{"compound": "gas-phase reaction SiH3(StBu) → SiH3(SH) + Me2C=CH2", "method": "transition-state theory on PBE0-D3(BJ)", "remark": "not checked against measurements", "log10 of the high-pressure rate constant in s⁻¹ (200 °C)": -9.1, "log10 of the high-pressure rate constant in s⁻¹ (300 °C)": -5.0, "log10 of the high-pressure rate constant in s⁻¹ (400 °C)": -2.2}
{"compound": "gas-phase reaction SnMe3(NHEt) → SnMe3(NH2) + C2H4", "method": "transition-state theory on ωB97M-V//PBE0-D3(BJ)", "remark": "not checked against measurements", "log10 of the high-pressure rate constant in s⁻¹ (200 °C)": -15.4, "log10 of the high-pressure rate constant in s⁻¹ (300 °C)": -10.4, "log10 of the high-pressure rate constant in s⁻¹ (400 °C)": -6.9}
{"compound": "gas-phase reaction SiMe2(OMe)2 → SiHMe2(OMe) + HCHO", "method": "transition-state theory on ωB97M-V//PBE0-D3(BJ)", "remark": "not checked against measurements", "log10 of the high-pressure rate constant in s⁻¹ (200 °C)": -20.6, "log10 of the high-pressure rate constant in s⁻¹ (300 °C)": -14.7, "log10 of the high-pressure rate constant in s⁻¹ (400 °C)": -10.6}
{"compound": "gas-phase reaction SnH3(SiMe3) → SnH2 + SiHMe3", "method": "transition-state theory on r2SCAN-D4//PBE0-D3(BJ)", "remark": "not checked against measurements", "log10 of the high-pressure rate constant in s⁻¹ (200 °C)": 0.4, "log10 of the high-pressure rate constant in s⁻¹ (300 °C)": 2.7, "log10 of the high-pressure rate constant in s⁻¹ (400 °C)": 4.2}
{"compound": "gas-phase reaction Ge(tBu)4 → GeH(tBu)3 + Me2C=CH2", "method": "transition-state theory on ωB97M-V//PBE0-D3(BJ)", "remark": "not checked against measurements", "log10 of the high-pressure rate constant in s⁻¹ (200 °C)": -28.4, "log10 of the high-pressure rate constant in s⁻¹ (300 °C)": -20.8, "log10 of the high-pressure rate constant in s⁻¹ (400 °C)": -15.5}
{"compound": "gas-phase reaction SnH3Me → SnH2 + CH4", "method": "transition-state theory on PBE0-D3(BJ)", "remark": "not checked against measurements", "log10 of the high-pressure rate constant in s⁻¹ (200 °C)": -10.9, "log10 of the high-pressure rate constant in s⁻¹ (300 °C)": -6.6, "log10 of the high-pressure rate constant in s⁻¹ (400 °C)": -3.5}
{"compound": "gas-phase reaction TaF4(OEt) → TaHF4 + MeCHO", "method": "transition-state theory on PBE0-D3(BJ)", "remark": "not checked against measurements; the saddle lies below the separated products", "log10 of the high-pressure rate constant in s⁻¹ (200 °C)": -8.6, "log10 of the high-pressure rate constant in s⁻¹ (300 °C)": -4.8, "log10 of the high-pressure rate constant in s⁻¹ (400 °C)": -2.1}
{"compound": "gas-phase reaction TeH(OSiMe3) → Te + SiMe3(OH)", "method": "transition-state theory on r2SCAN-D4//PBE0-D3(BJ)", "remark": "not checked against measurements; the products need a change of spin", "log10 of the high-pressure rate constant in s⁻¹ (200 °C)": -4.7, "log10 of the high-pressure rate constant in s⁻¹ (300 °C)": -1.6, "log10 of the high-pressure rate constant in s⁻¹ (400 °C)": 0.6}